DFT results

Task: estimate the HSE06 result for the Sr_Zr–Ta_Zr pair in monoclinic ZrO2 (P21/c, No. 14) (charge -2, spin 1/2, about C1 symmetry, nucleus: Zr with 7 O at 1.99 to 2.32 Å, 3.92 Å from the atom with the most spin) (remark: not checked against measurements).
Answer: quadrupole coupling eQVzz/h of ⁹¹Zr -35.3 MHz and field-gradient asymmetry η 0.47

Q: What does r2SCAN give for an O atom (bonded to 3 In and 1 Ga; 2.95 Å from the defect) at an O vacancy holding one H (charge +1; as H on metal; the missing O was bonded to 1 In and 2 Ga; nearest metals Ga at 1.9 Å, In at 2.3 Å, Ga at 2.5 Å, Ga at 2.8 Å and Ga at 3.5 Å) in amorphous indium-gallium oxide (1:2 In:Ga) (remark: not checked against measurements; a learned potential made the glass; without the cell's charged background, about 0.2 eV higher per unit of positive charge; with the core hole its sign may differ)?
A: The initial-state O 1s binding-energy shift (relative to its element's mean in the defect-free film) is -0.17 eV and the initial-state O 1s binding-energy shift (relative to the same atom without the defect) is 0.04 eV.

Task: estimate the r2SCAN result for an O atom (bonded to 3 In and 1 Ga; to 2 In and 1 Ga without the defect; 3.65 Å from the defect) at an O vacancy holding two H (charge +2; as one H on metal and a hydroxyl; the missing O was bonded to 3 In and 1 Ga; nearest metals In at 2.1 Å, Ga at 2.2 Å, In at 2.2 Å, In at 2.5 Å and In at 3.4 Å) in amorphous indium-gallium oxide (3:1 In:Ga) (remark: not checked against measurements; a learned potential made the glass; without the cell's charged background, about 0.2 eV higher per unit of positive charge; with the core hole its sign may differ).
Answer: initial-state O 1s binding-energy shift (relative to its element's mean in the defect-free film) 0.43 eV and initial-state O 1s binding-energy shift (relative to the same atom without the defect) 0.34 eV

Q: What does r2SCAN-D4//ωB97X-D3(BJ) give for the gas-phase dissociative ionization e⁻ + HfBr(NMe2)2 → HfBr(NMe2) + NMe2⁺ (rearranged) + 2 e⁻ (remark: not checked against measurements; the spin-orbit correction may lower a closed shell slightly too much)?
A: The thermochemical threshold energy at 0 K is 9.96 eV.

Task: estimate the HSEsol result for the Sn_Hf–Sn_Hf pair in baddeleyite-type HfO2 (ground-state structure at each charge state q) (remark: the supercell may bias an open shell's anisotropy; not checked against measurements).
Answer: slope of the formation energy with tensile biaxial strain in the (001) plane (charge +1, Fermi level at the valence band top) 35 meV/% and slope of the formation energy with tensile strain under uniaxial stress along [100] (charge +1, Fermi level at the valence band top) 8 meV/%

Task: estimate the r2SCAN + T-matrix and Boltzmann transport result for Y on Zn's site in ZnInGaO4 (R3m) (ordered model, charge +1, no free-carrier scattering, 1e20 defects/cm³) (remark: this method missed its lab check on dopants that give free carriers; the defect's scattering is probably a little low; the real, disordered material conducts heat much less well).
Answer: mean phonon-defect scattering rate (0.5 THz) 0.061 ns⁻¹, mean phonon-defect scattering rate (1 THz) 1.1 ns⁻¹ and mean phonon-defect scattering rate (1.5 THz) 10 ns⁻¹

Task: estimate the PBEsol result for an isolated titanium adatom on the (111) surface of gold subjected to 3% tensile biaxial strain (remark: not checked against measurements; the adatom is metastable, as it's lower once it enters or rearranges the surface; functionals disagree on its spin).
Answer: hopping diffusion barrier in the easiest direction 0.256 eV and barrier for exchange with a surface atom 0.077 eV

Q: What does HISS give for a dangling bond on an N atom bonded to three Ga, near the Al2SiO5–GaN(0001) interface (1.1 Å into the GaN from interface 2, the N face, (000-1), of GaN against Al2SiO5, total charge +1, reaction: among the atoms of N-H + H on an anion, a step that breaks N-H and O-H and forms N-H and O-H) (remark: one path at one site in one model; not checked against measurements)?
A: The energy of the final state relative to the neutral dangling bond alone, H2 in the gas and a hole at the valence edge of GaN is -4.70 eV.

Task: estimate the r2SCAN+rVV10 result for a substrate-free Hf0.5Zr0.5O2 film 2 cation layers thick, cut parallel to the (111) plane of the non-polar Pbcn crystal (pristine surface, alternating planes of hafnium and zirconium, indexed using lattice parameters 4.9, 5.7 and 5.2 Å) (remark: not checked against measurements; it may have no barrier to the lower form; only metastable).
Answer: mean bond length in cation layer 1 (counted from the face with the higher vacuum level) 2.054 Å and mean bond length in cation layer 2 (counted from the face with the higher vacuum level) 2.077 Å

Q: What does transition-state theory on rev-vdW-DF2 on r2SCAN+rVV10 geometries give for one Ar atom in La2Si2O7 with an amorphous structure (remark: not checked against measurements; a learned potential made the glass; uncertain by an order of magnitude or more; a real film may be far more permeable; in some cells one of the path's saddles is unconfirmed, so the barrier may be too low, or what the saddle joins is unconfirmed, or the top is approximate, as no saddle converged)?
A: The log10 of the permeability in mol/(m s Pa) (dilute gas, 25 °C, median over 5 cells) is -61.4, the log10 of the permeability in mol/(m s Pa) (dilute gas, 200 °C, median over 5 cells) is -44.0, the log10 of the permeability in mol/(m s Pa) (dilute gas, 400 °C, median over 5 cells) is -35.1 and the log10 of the permeability in mol/(m s Pa) (dilute gas, 900 °C, median over 5 cells) is -26.1.

Task: estimate the r2SCAN+rVV10//rev-vdW-DF2 result for SiCl3I adsorbed on Ni/Si-terminated NiSi(010) (axes b < a < c) (remark: the same calculation in rev-vdW-DF2 missed its lab check).
Answer: adsorption energy (negative if bound) -0.68 eV and formation energy (against HCl(g), SiH4(g), HI(g) and H2(g)) -3.82 eV

Q: What does r2SCAN + one-dimensional multiphonon theory with HSE06 coupling give for the Mg_Zn–Vac_O pair in ZnO (net spin moment: 1 μB for charge +1, 0 μB for charge 0) (remark: one charge is never the lowest (negative U); the pair isn't bound at some charges; near or past the s-wave limit, so it only shows fast capture; such values missed their lab check badly, and real capture can be far faster)?
A: The direct multiphonon capture cross-section at 300 K (electron capture at charge +1) is 1.8e-12 cm².